{"formula": "Al self-diffusion along the Σ19 (331)[1-10] symmetric tilt grain boundary in fcc Al", "xc": "r2SCAN", "remark": "this method missed its lab check", "energy barrier for aluminum-vacancy migration parallel to [1-10] [eV]": 0.32, "energy barrier for aluminum-vacancy migration parallel to [11-6] [eV]": 0.70, "Al self-interstitial migration energy along [1-10] [eV]": 0.30}